Formula  Symmetry  System  Functional  Remark  Result
Sr2Ni  P-1, No. 2  -  PBEsol  -  average volume per atom 34.5 Å³ per atom
Sr2Pd3InSn4  P-4m2, No. 115  neutral interstitial Sn, 30-atom cell, from the pure elements  optB88-vdW  doubtful: it includes the strain energy of another functional's geometry  ΔEf 1.71 eV
LiSrP  P-6m2  -  HSE06  -  calculated band-gap energy 1.43 eV
HfZr2TiN4  P-6m2, No. 187  (11-20) facet, 4.6 Å film  optB88-vdW  doubtful: it includes the strain energy of another functional's geometry  surface energy 2.72 J/m²